DFT-PBE predicts that Pb$_3$SnTi$_2$O$_9$ (P$\bar{3}$m1) has a formation energy from the elements of -2.0 eV atom⁻¹.